Simulation summary

Formula	Space group	System	Method	Result
ordered PtSe<sub>1.6</sub>Te<sub>0.4</sub>	#156	neutral platinum on the tellurium site (Pt<sub>Te</sub>) (site 1 of 2), 45-atom cell	rVV10	mean density of states in a window of roughly ±0.4 eV centred on E<sub>F</sub> 0.311 states/eV per atom
Bi2 Ca4 Sb1	#122	neutral antimony on the bismuth site (Sb<sub>Bi</sub>), 28-atom cell, from the pure elements	PET-MAD-S 1.6 (machine-learned potential)	formation enthalpy -0.32 eV
ScNb2Al	P4/mmm	Mg substituting for Sc, 1 in 8	PET-OMAD-S (machine-learned potential)	substitutional energy 0.76 eV
Cu11 Sb3	#6	-	rev-vdW-DF2	mean density of states in a window of roughly ±0.4 eV centred on E<sub>F</sub> 0.243 states/eV per atom